DFT results

## gaseous SiMe3(O2CH), name: (formato)trimethylsilane
ωB97M-V//ωB97X-D3(BJ) results
remark: not checked against measurements
vertical IP: 10.60 eV
IE_ad: 9.33 eV

## gaseous guan, name: the neutral radical of the N,N'-diisopropyl-2-dimethylamidoguanidinato ligand
r2SCAN-D4//ωB97X-D3(BJ) results
remark: not checked against measurements
vertical IP: 7.84 eV
adiabatic IE with rearrangement upon ionization: 5.55 eV
vertical electron affinity: 1.64 eV
vertical detachment energy of the anion: 2.08 eV

## gaseous IrH3, name: iridium trihydride
PBE0-D3(BJ)//ωB97X-D3(BJ) results
remark: not checked against measurements; includes a large, rough spin-orbit shift
vertical IP: 8.93 eV

## gaseous Ru(NMe2)3, name: tris(dimethylamido)ruthenium
r2SCAN-D4//ωB97X-D3(BJ) results
remark: not checked against measurements
vertical IP: 6.67 eV
IE_ad: 6.08 eV
vertical electron affinity: 0.42 eV
AEA: 0.58 eV
vertical detachment energy of the anion: 0.51 eV

## gaseous Rh(CO)(PF3), name: carbonyl(trifluorophosphine)rhodium
CCSD(T)//ωB97X-D3(BJ) results
remark: not checked against measurements
vertical IP: 8.24 eV
IE_ad: 7.59 eV
vertical electron affinity: 1.71 eV
AEA: 2.40 eV
vertical detachment energy of the anion: 3.06 eV

## gaseous TiCp2Cl, name: chlorobis(cyclopentadienyl)titanium
B2GP-PLYP-D3(BJ)//ωB97X-D3(BJ) results
remark: not checked against measurements
vertical IP: 6.40 eV
IE_ad: 6.41 eV
vertical electron affinity: 0.32 eV
AEA: 0.60 eV
vertical detachment energy of the anion: 0.76 eV

## gaseous CH2NH2, name: aminomethyl radical
PBE0-D3(BJ)//ωB97X-D3(BJ) results
remark: not checked against measurements
vertical IP: 7.17 eV

## gaseous AlMe(NMe3), name: methyl(trimethylamine)aluminium
ωB97M-V//ωB97X-D3(BJ) results
remark: not checked against measurements
vertical IP: 6.35 eV
IE_ad: 6.02 eV

## gaseous Mn(CO)2, name: dicarbonylmanganese
ωB97M-V//ωB97X-D3(BJ) results
remark: not checked against measurements
vertical IP: 6.62 eV

## gaseous Ge(hmds), name: (bis(trimethylsilyl)amido)germanium
r2SCAN-D4//ωB97X-D3(BJ) results
remark: not checked against measurements
vertical IP: 6.15 eV
IE_ad: 5.72 eV
vertical electron affinity: 0.60 eV
AEA: 0.96 eV
vertical detachment energy of the anion: 1.23 eV

## gaseous PHF2, name: difluorophosphine
B2GP-PLYP-D3(BJ)//ωB97X-D3(BJ) results
vertical IP: 10.87 eV

## gaseous MnO2Cl, name: chlorodioxomanganese
CCSD(T)//ωB97X-D3(BJ) results
remark: not checked against measurements; a ground state's spin is unsure; spin-contaminated
vertical IP: 11.53 eV
IE_ad: 11.31 eV
vertical electron affinity: 2.92 eV

## gaseous SiF2(OSiMe3), name: difluoro(trimethylsiloxo)silicon
r2SCAN-D4//ωB97X-D3(BJ) results
remark: not checked against measurements
vertical IP: 9.04 eV
adiabatic IE with rearrangement upon ionization: 6.03 eV
vertical electron affinity: 0.92 eV
AEA: 1.84 eV
vertical detachment energy of the anion: 2.83 eV

## gaseous Si(allyl)F3, name: (allyl)trifluorosilane
B2GP-PLYP-D3(BJ)//ωB97X-D3(BJ) results
remark: not checked against measurements
vertical IP: 10.08 eV
IE_ad: 9.51 eV

## gaseous GaCpCl2, name: dichloro(cyclopentadienyl)gallium
PBE0-D3(BJ)//ωB97X-D3(BJ) results
remark: not checked against measurements
vertical IP: 9.17 eV
adiabatic IE with rearrangement upon ionization: 8.43 eV
adiabatic electron affinity (anion optimises to a rearranged structure): 1.48 eV
vertical photodetachment energy of the anion in its rearranged form: 2.94 eV

## gaseous Zr(MeCp)2Me, name: methylbis(methylcyclopentadienyl)zirconium
B2GP-PLYP-D3(BJ)//ωB97X-D3(BJ) results
remark: not checked against measurements
vertical IP: 5.52 eV
IE_ad: 5.52 eV
vertical electron affinity: 0.14 eV

## gaseous RhBr, name: rhodium monobromide
r2SCAN-D4//ωB97X-D3(BJ) results
remark: not checked against measurements; includes a large, rough spin-orbit shift
vertical IP: 8.59 eV
IE_ad: 8.55 eV

## gaseous SI2, name: sulfur diiodide
CCSD(T)//ωB97X-D3(BJ) results
remark: not checked against measurements
vertical IP: 8.69 eV
vertical electron affinity: 1.28 eV
AEA: 2.16 eV
vertical detachment energy of the anion: 2.77 eV

## gaseous ZrClBr2, name: dibromochlorozirconium
r2SCAN-D4//ωB97X-D3(BJ) results
vertical IP: 7.85 eV

## gaseous SbBr2, name: antimony dibromide
PBE0-D3(BJ)//ωB97X-D3(BJ) results
remark: not checked against measurements
vertical IP: 8.15 eV
IE_ad: 8.10 eV
vertical electron affinity: 1.69 eV

## gaseous MoCl5(NHtBu), name: (tert-butylamido)pentachloromolybdenum
B2GP-PLYP-D3(BJ)//ωB97X-D3(BJ) results
remark: not checked against measurements; the neutral has a lower form
vertical IP: 9.91 eV
EA_ad (anion is a loosely bound fragment complex): 4.74 eV

## gaseous MgCl(OSiMe3), name: chloro(trimethylsiloxo)magnesium
B2GP-PLYP-D3(BJ)//ωB97X-D3(BJ) results
remark: not checked against measurements
vertical IP: 9.82 eV
IE_ad: 8.93 eV
vertical electron affinity: 0.32 eV
AEA: 0.87 eV
vertical detachment energy of the anion: 1.80 eV

## gaseous BMe2, name: dimethylboron
CCSD(T)//ωB97X-D3(BJ) results
remark: not checked against measurements
vertical IP: 7.30 eV
AEA: 0.16 eV
vertical detachment energy of the anion: 0.36 eV

## gaseous LaO, name: lanthanum monoxide
CCSD(T)//ωB97X-D3(BJ) results
remark: not checked against measurements
vertical IP: 5.37 eV
IE_ad: 5.24 eV
vertical electron affinity: 1.05 eV